First-principles data

1. BiScCa2O6 in P2_1/c, No. 14, As(Bi), 1/4 substitution: LDA (remark: doubtful: it includes the strain energy of another functional's geometry) ΔE_sub -1.97 eV
2. Mo6Ta(100) slab in I4/mmm, No. 139, 7.9 Å thick film: GGA-PBEsol specific surface energy 3.70 J/m^2
3. PtMg2Sr in R3m, No. 160: r2SCAN+SOC electronic density of states near the Fermi level (within about 0.2 eV) 0.522 states/eV per atom, mean Fermi speed 5.824 10⁵ m/s
4. Zr2RhAu6 in C2/m, (010) surface, 7.7 Å film: HSE06 electronic density of states near the Fermi level (within about 0.2 eV) 0.484 states/eV per atom